Computed values

heavily doped SiGe (F-43m) with 1.56% substitution of Si by B ([B] = 3.7×10²⁰ cm⁻³), long-range-ordered alloy, regularly spaced neutral dopants, constrained to the pristine r2SCAN cell, no SO coupling / LAK on r2SCAN geometries (remark: not checked against measurements) / number of valence-band holes per acceptor: 1
cubic SrTiO3 (space group Pm-3m), Mo interstitial (Mo_i) / r2SCAN meta-GGA (remark: the spin is unsure; a lower state may be missing) / no. of unpaired e⁻ (charge +6): 0.0 / no. of unpaired e⁻ (charge +5): 1 / no. of unpaired e⁻ (charge +2): 4 / no. of unpaired e⁻ (charge +1): 3 / local magnetic moment on the Mo atom in charge state +5, within its PAW sphere: 0.70 μ_B / local magnetic moment on the Mo atom in charge state +2, within its PAW sphere: 2.86 μ_B